Within r²SCAN, an O atom (bonded to 3 In and 1 Zn; 3.58 Å from the defect) at interstitial H (charge -1; as H on metal; nearest metals In at 1.8 Å, In at 2.9 Å, Zn at 3.3 Å, In at 3.4 Å and Zn at 3.5 Å) in amorphous InGaZnO4 of low density (5.24 g/cm³) (remark: such values missed their lab check; a learned potential made the glass; usually not the lowest form at this charge) is found to have a quadrupole coupling C_Q of ¹⁷O of 2.95 MHz and a field-gradient asymmetry η of 0.16.